Task: estimate the PBEsol result for LiTiPtAl in F-43m.
Answer: calculated band gap 1.00 eV